First-principles data

At the r²SCAN+rVV10 level, C₇H₂BrCl₂N (P2₁/c, No. 14) shows a Bader volume averaged over C sites of 9.7 Å^3, a Bader volume averaged over H sites of 6.1 Å^3, a Bader volume averaged over N sites of 22.3 Å^3, a Bader volume averaged over Br sites of 36.6 Å^3 and a Bader volume averaged over Cl sites of 28.4 Å^3. According to DFT-r2SCAN, CaYCu₂ (Amm2, No. 38) has a Bader volume averaged over Ca sites of 14.9 Å^3, a Bader volume averaged over Y sites of 19.7 Å^3 and a Bader volume averaged over Cu sites of 27.5 Å^3. According to r²SCAN+rVV10, TlAg₂TeBr₈ (P2/m, No. 10) has a Bader volume averaged over Tl sites of 26.3 Å^3, a Bader volume averaged over Ag sites of 19.7 Å^3, a Bader volume averaged over Te sites of 20.4 Å^3 and a Bader volume averaged over Br sites of 35.2 Å^3. According to DFT-r2SCAN, Mg₃AgAu₂ (P-3m1, No. 164) has a Bader volume averaged over Mg sites of 5.8 Å^3, a Bader volume averaged over Ag sites of 25.5 Å^3 and a Bader volume averaged over Au sites of 31.4 Å^3. At the r²SCAN+U+rVV10 level, RbCrVI₆ (P312, No. 149) shows a Bader volume averaged over Rb sites of 30.2 Å^3, a Bader volume averaged over Cr sites of 11.8 Å^3, a Bader volume averaged over V sites of 13.1 Å^3 and a Bader volume averaged over I sites of 47.5 Å^3. According to DFT-r2SCAN, YSc2Mg8 (C2/m) has a Bader volume averaged over Y sites of 23.9 Å^3, a Bader volume averaged over Sc sites of 19.2 Å^3 and a Bader volume averaged over Mg sites of 24.9 Å^3. According to DFT-r2SCAN, RuIr5Ga4 (P4/mmm) has a Bader volume averaged over Ru sites of 13.3 Å^3, a Bader volume averaged over Ir sites of 17.3 Å^3 and a Bader volume averaged over Ga sites of 9.9 Å^3. According to DFT-r2SCAN, CrPt₁₂Al₃ (P4/mmm, No. 123) has a Bader volume averaged over Cr sites of 9.5 Å^3, a Bader volume averaged over Pt sites of 17.6 Å^3 and a Bader volume averaged over Al sites of 5.1 Å^3. At the DFT-r2SCAN level, Rb₂LiSn₄ (P-1, No. 2) shows a Bader volume averaged over Rb sites of 33.6 Å^3, a Bader volume averaged over Li sites of 4.5 Å^3 and a Bader volume averaged over Sn sites of 45.7 Å^3. At the r²SCAN+U level, Ag₂Cu₂AsO₆ (C2/m, No. 12) shows a Bader volume averaged over Ag sites of 18.4 Å^3, a Bader volume averaged over Cu sites of 9.0 Å^3, a Bader volume averaged over As sites of 6.0 Å^3 and a Bader volume averaged over O sites of 11.8 Å^3. According to DFT-r2SCAN, Sc₄Pt₂AuZn (R-3m, No. 166) has a Bader volume averaged over Sc sites of 10.7 Å^3, a Bader volume averaged over Pt sites of 28.8 Å^3, a Bader volume averaged over Au sites of 26.6 Å^3 and a Bader volume averaged over Zn sites of 19.2 Å^3. According to DFT-r2SCAN, AcBN₂ (P-1, No. 2) has a Bader volume averaged over Ac sites of 21.8 Å^3, a Bader volume averaged over B sites of 2.2 Å^3 and a Bader volume averaged over N sites of 15.9 Å^3. According to r²SCAN+rVV10, Cs₂AgSnBr₅ (Cmc2₁, No. 36) has a Bader volume averaged over Cs sites of 37.8 Å^3, a Bader volume averaged over Ag sites of 25.2 Å^3, a Bader volume averaged over Sn sites of 23.9 Å^3 and a Bader volume averaged over Br sites of 40.0 Å^3. At the DFT-r2SCAN level, VCrNi₆ (Pmm2, No. 25) shows a Bader volume averaged over V sites of 9.1 Å^3, a Bader volume averaged over Cr sites of 9.6 Å^3 and a Bader volume averaged over Ni sites of 11.4 Å^3. At the DFT-r2SCAN level, Mg2C3 (Pnnm) shows a Bader volume averaged over Mg sites of 5.6 Å^3 and a Bader volume averaged over C sites of 17.1 Å^3. At the DFT-r2SCAN level, La₂Cu₃Si₅ (Ibam, No. 72) shows a Bader volume averaged over La sites of 20.6 Å^3, a Bader volume averaged over Cu sites of 14.6 Å^3 and a Bader volume averaged over Si sites of 17.6 Å^3.